r²SCAN run on GaIn2Rh2 (Immm) finished: reflection dip wavelength λ_dip = 470 nm, reflectance at the local minimum of the reflection spectrum = 37 %
r²SCAN run on Sn2In (I4/mmm) finished: reflection dip wavelength λ_dip = 740 nm, reflectance at the local minimum of the reflection spectrum = 82 %
r2SCAN+rVV10 run on Ba3Y3ScTe8 (R-3m) finished: reflection dip wavelength λ_dip = 420 nm, reflectance at the local minimum of the reflection spectrum = 24 %
r²SCAN run on BaSrAu2In2 (P-3m1) finished: reflection dip wavelength λ_dip = 400 nm, reflectance at the local minimum of the reflection spectrum = 17 %